With DFT-HSE06, we obtain for an O vacancy with added H near the interface of monoclinic HfO2(001) on amorphous SiO2 (5.9 Å into the monoclinic HfO2 from interface 1) (remark: one site in one model; the passivant doesn't stay bonded at the defect; its depth differs with its charge; not checked against measurements) a binding energy (positive if bound) relative to interstitial H 4.7 Å into the monoclinic HfO2 (Fermi level at the VBM of monoclinic HfO2) of -0.18 eV.